DFT results

Rb4SBr2 (#141) | DFT-r2SCAN | r2SCAN high-frequency relative permittivity 2.71
calcium ethanedioate (CaC2O4) (#53) | DFT-HSE06 | computed band gap 4.9 eV
orthorhombic calcium zirconium trioxide | DFT-r2SCAN | self-trapped hole (STH) migration energy 0.26 eV
HgZn7Sn8As16 (#82), (114) surface plane | DFT-r2SCAN | specific surface energy 0.7 J m-2